PbSnF2Cl2 (P4mm, #99) by PET-MAD-S 1.6 (machine-learned potential) => wavenumber of the lowest-lying optical phonon at the Brillouin zone centre (negative if imaginary) -81.07 cm^-1
Zr3Si5C4Ge4 (Pm, #6) by GGA-PBEsol => mean first-shell distance at the Zr site 2.313 Å
FePt3 (P4/mmm, #123), P = 3 GPa by RPBE => density of states within about 0.4 eV of the Fermi energy 0.866 states/eV per atom, largest local spin magnetic moment μ_spin 3.349 Bohr magnetons; vs expt.: FePt3 (Cu3Au type, Pm-3m) at ambient pressure: ordered moment = 3.3 μB (for Fe, 0 K, saturation moment)
ordered PbSe0.75Te0.25 (C2/m, #12), under biaxial strain of +0.75% in the (100) plane by GGA-PBEsol (remark: doubtful: the gap is so narrow that the bands may be inverted) => CBM effective mass 0.11 m₀
Mg2MnVO6 (P4/mmm, #123) by GGA-PBE => enthalpy of formation -2.0 eV/atom
ordered Ge0.5Si0.5O2 (Cmmm, #65), [010]–[100] shear strain: +3% by GGA-PBEsol => E_strain 1.630 meV atom⁻¹, τ 2.064 GPa
Sc3LuN (Pm-3m) by GGA-PBEsol => enthalpy of formation -0.6 eV/atom
Zn2CdHgTe4 (Cm) by GGA-PBEsol => ρ 6.431 g/cc, mean nearest-neighbor separation 2.670 Å, a 14.68 Å, b-axis length 4.423 Å, c-axis length 7.701 Å, ∠(a, c) of the conventional cell 99.80 deg
Cd3MnTe4 (Pmm2, #25) by GGA-PBEsol => net magnetic moment μ 0.0 Bohr magnetons per atom
YNiB2C2 (I4/mmm) by GGA-PBE => average volume per atom 10 Å³ per atom
Cu2ZnGeTe4 (I-4), +1.6% biaxial strain in the (001) plane by r²SCAN => a 6.118 Å, c-axis length 11.78 Å, ρ 5.842 g/cc, mean nearest-neighbor separation 2.591 Å, shortest bond length from Zn to its first coordination sphere 2.648 Å, longest Zn bond length in the first coordination shell 2.648 Å; vs expt.: unstrained Cu2ZnGeTe4 (stannite, I-42m): density = 6.067 g/cm³ (300 K, X-ray)
AlBP2 (P-6m2, #187), P = 1.5 GPa by PBE+D3(BJ) => density of states within about 0.4 eV of the Fermi energy 0.295 states/eV per atom
CoAuIn2 (Cmmm, #65), under biaxial strain of +3% in the (100) plane by GGA-PBE => average volume per atom 21 Å³ per atom
SnWO5 (Pm), +2.25% biaxial strain in the (010) plane by GW (G₀W₀@PBE) => computed band gap 2.3 eV
YScIn2N4 (Fmmm, #69) by DFT-LDA => hole effective mass (harmonic mean over directions) 0.480 m₀
Na2Co3P2Cl2 (C2/c, #15) by GGA-PBEsol => enthalpy of formation -0.4 eV/atom
NbWMoS6 (Cm, #8), under biaxial strain of -1.5% in the (010) plane by r2SCAN+D3(BJ) => density of states within about 0.2 eV of the Fermi energy 0.308 states/eV per atom, E_strain 4.087 meV atom⁻¹, mean biaxial stress (tension positive) -2.268 GPa
indium monosulfide, sheet, biaxial in-plane strain ε = +1.5% by PBE0@PBE => electron affinity (EA) 4.0 eV
BaFe2ZrO6 (P4/mmm, #123) by rigid-ion Morse (force field) => elastic stiffness constant C11 221.3 GPa, elastic stiffness constant C12 191.4 GPa, elastic stiffness constant C13 97.96 GPa, elastic stiffness constant C33 312.1 GPa, elastic stiffness constant C44 -161.4 GPa
zinc-blende indium(III) arsenide, under biaxial strain of +2% in the (001) plane by PBE+D3 => wavenumber of the lowest-lying optical phonon at the Brillouin zone centre (negative if imaginary) 200.0 cm^-1
ordered GaSe0.5S0.5 (P63mc, #186), under biaxial strain of -1.5% in the (0001) plane by PBEsol+D3(BJ) => computed band gap 1.1 eV
Pb2GeSe3 (P-3m1), -0.5% biaxial strain in the (10-10) plane by GGA-PBE => average volume per atom 28 Å³ per atom
Pd3Al (Pm-3m) by GGA-PBE => density of states within about 0.2 eV of the Fermi energy 0.803 states/eV per atom, average v_F 3.405 10⁵ m/s
Tl2VI6O18 (P-1, #2) by PBE+U => average volume per atom 17 Å³ per atom
Co3SSe2 (P4/nmm) by DFT-LDA (remark: doubtful) => density of states within about 0.4 eV of the Fermi energy 1.000 states/eV per atom, spin polarization P close to the Fermi level 6.15 %
Ni6Ge2Si (P-6, #174) by GGA-PBEsol => ρ 8.602 g/cc, mean nearest-neighbor separation 2.340 Å, a 6.473 Å, c-axis length 2.796 Å, mean first-shell distance at the Ni site 2.515 Å
lithium aluminum nitride (I41/amd, #141) by PET-OMat-S+D3(BJ) (machine-learned potential) => wavenumber of the lowest-lying optical phonon at the Brillouin zone centre (negative if imaginary) -234.4 cm^-1
cadmium carbonate (R-3c, #167), in the unit cell of ZnCO3 by HSE06@PBE => computed min. direct gap 6.200 eV
ReMoSe4 (P-6m2, #187) by GGA-PBE => density of states within about 0.2 eV of the Fermi energy 0.593 states/eV per atom, spin polarization P close to the Fermi level 9.74 %, largest local spin magnetic moment μ_spin 0.248 Bohr magnetons
FePt2Ni9 (P4/mmm, #123), ε_[001] = +2%, uniaxial by EAM (force field) => E_strain 1.408 meV atom⁻¹, uniaxial tensile stress (negative in compression) 2.051 GPa
ordered TaWSe2.5Te1.5 (P3m1, #156), -2.25% (0001) biaxial strain, out-of-plane dimension fixed by r²SCAN (remark: doubtful: the average over energy may be far from the value at the Fermi level itself, and can even change the other way) => density of states within about 0.4 eV of the Fermi energy 0.430 states/eV per atom
ordered Hf0.5Zr0.5O2 (P-3m1, #164), [1-100]–[11-20] shear strain: +6.75% by PET-OMat-S+D3(BJ) (machine-learned potential) => E_strain 26.87 meV atom⁻¹, τ 9.246 GPa